Calculated properties

According to PBEsol, a neutral missing silicon atom (next to 2 Co and 2 Ni) in orthorhombic Co$_3$NiSi$_8$ (Cmmm) (24-atom cell, from the pure elements) has a ΔE$_f$ of 2.69 eV.
At the r2SCAN level, hafnium replacing iridium in rutile iridium oxide (1 in 8) shows a density of states within about 0.4 eV of the Fermi energy of 0.447 states/eV per atom.